Simulation summary

Q: What does optB88-vdW give for Pb<sub>3</sub>GeS<sub>3</sub>Se (Pmmm) (remark: doubtful: it includes the strain energy of another functional's geometry)?
A: The formation energy from the elements is -0.56 eV atom⁻¹.

Task: estimate the SOGGA11 result for YZrCu2In2 (P-6m2).
Answer: formation energy from the elements -0.37 eV atom⁻¹

Task: estimate the LAK result for RbNa<sub>2</sub>Sc<sub>3</sub>Se<sub>6</sub> (Cm) (remark: doubtful: it includes the strain energy of another functional's geometry).
Answer: formation energy from the elements -1.72 eV atom⁻¹

Q: What does DFT (r2SCAN) give for MgLu<sub>2</sub>SiO<sub>6</sub> (I4/m)?
A: The formation energy from the elements is -3.38 eV atom⁻¹.

Task: estimate the DFT (PBEsol) result for BaCuAl<sub>3</sub> (I4mm).
Answer: formation energy from the elements -0.23 eV atom⁻¹

Task: estimate the DFT (PBEsol) result for In2Al2N3As (Pmm2).
Answer: formation energy from the elements -0.40 eV atom⁻¹

Q: What does mBEEF give for HfCo<sub>3</sub>Al<sub>2</sub> (P4/mmm) (remark: doubtful: it includes the strain energy of another functional's geometry)?
A: The formation energy from the elements is -0.55 eV atom⁻¹.

Task: estimate the PET-OMat-S (machine-learned potential) result for BaAgIn<sub>6</sub> (P4/mmm).
Answer: formation energy from the elements -0.24 eV atom⁻¹

Q: What does vdW-DF-cx give for TiPtSi (F-43m) (remark: doubtful: it includes the strain energy of another functional's geometry)?
A: The formation energy from the elements is -0.94 eV atom⁻¹.

Task: estimate the mBEEF result for La2ScGe2 (Immm).
Answer: formation energy from the elements -0.79 eV atom⁻¹

Q: What does r2SCAN+rVV10 give for Sc<sub>2</sub>MoB<sub>6</sub> (P6/mmm)?
A: The formation energy from the elements is -0.85 eV atom⁻¹.

When LaAsO4 (P21/c) is measured, the formation enthalpy is -1556.9 kJ/mol, or -2.6894 eV/atom (298 K).
Task: estimate the DFT (PBEsol) result for LaAsO<sub>4</sub> (I4<sub>1</sub>/amd).
Answer: formation energy from the elements -2.45 eV atom⁻¹

Q: What does RPA@r2SCAN give for TaCr<sub>2</sub>Mn (F-43m)?
A: The formation energy from the elements is -0.01 eV atom⁻¹.

Q: What does DFT (PBEsol) give for Ti<sub>4</sub>W<sub>5</sub> (P-3m1)?
A: The formation energy from the elements is 0.01 eV atom⁻¹.

Task: estimate the hybrid DFT (HSE06) result for Rb4K4SeS3 (Pm).
Answer: formation energy from the elements -1.13 eV atom⁻¹

Q: What does vdW-DF3-opt1 give for V<sub>2</sub>TiSiC<sub>4</sub> (P3m1)?
A: The formation energy from the elements is -0.03 eV atom⁻¹.

Q: What does PET-OMat-S (machine-learned potential) give for Ni2PtB3 (C2/m)?
A: The formation energy from the elements is -0.10 eV atom⁻¹.

Task: estimate the DFT (PBEsol) result for PtAgCu<sub>2</sub> (P2/m).
Answer: formation energy from the elements 0.00 eV atom⁻¹

Q: What does PET-OMat-S (machine-learned potential) give for B<sub>6</sub>As<sub>3</sub>PSb<sub>2</sub> (P1)?
A: The formation energy from the elements is 0.10 eV atom⁻¹.

Q: What does MACE-MPA-0 (machine-learned potential) give for BaIn<sub>2</sub>O<sub>4</sub> (Fd-3m)?
A: The formation energy from the elements is -2.02 eV atom⁻¹.

Task: estimate the DFT (r2SCAN) result for RbKCd<sub>2</sub>Sb<sub>2</sub> (P-3m1).
Answer: formation energy from the elements -0.52 eV atom⁻¹

Task: estimate the MACE-MPA-0 (machine-learned potential) result for Hf<sub>2</sub>Nb<sub>5</sub>VS<sub>12</sub> (P1).
Answer: formation energy from the elements -1.03 eV atom⁻¹

Task: estimate the DFT (PBEsol) result for TaIrAl (P-62m).
Answer: formation energy from the elements -0.65 eV atom⁻¹

Task: estimate the DFT (r2SCAN) result for Zr<sub>2</sub>IrPtCu<sub>2</sub>Al<sub>2</sub> (P-4m2).
Answer: formation energy from the elements -0.75 eV atom⁻¹